First-principles data

formula & symmetry & theory & result \\
\hline
La2AsS & R-3m & r2SCAN+rVV10 & average Bader charge of La 1.63 e; average Bader charge of As -1.76 e; average Bader charge of S -1.50 e \\
Ba4SrS5 & Immm & r2SCAN+rVV10 & average Bader charge of Ba 1.46 e; average Bader charge of Sr 1.54 e; average Bader charge of S -1.47 e \\
BaCu2SnSeS3 & P1 & r2SCAN+rVV10 & average Bader charge of Ba 1.50 e; average Bader charge of Cu 0.44 e; average Bader charge of Sn 1.45 e; average Bader charge of Se -0.86 e; average Bader charge of S -0.99 e \\
CsTlCuCl6 & C2 & r2SCAN+U+rVV10 & average Bader charge of Cs 0.90 e; average Bader charge of Tl 1.40 e; average Bader charge of Cu 1.03 e; average Bader charge of Cl -0.56 e \\
V5Fe & Cmmm & r2SCAN meta-GGA & average Bader charge of V 0.26 e; average Bader charge of Fe -1.28 e \\
Tl2PaPuS4 & P2/m & r2SCAN+rVV10 & average Bader charge of Tl 0.57 e; average Bader charge of Pa 2.10 e; average Bader charge of Pu 1.66 e; average Bader charge of S -1.23 e \\
TiMn5Rh6 & Cmmm & r2SCAN meta-GGA & average Bader charge of Ti 1.54 e; average Bader charge of Mn 0.79 e; average Bader charge of Rh -0.92 e \\
AmSeS & P21/c & r2SCAN meta-GGA & average Bader charge of Am 1.66 e; average Bader charge of Se -0.44 e; average Bader charge of S -1.21 e \\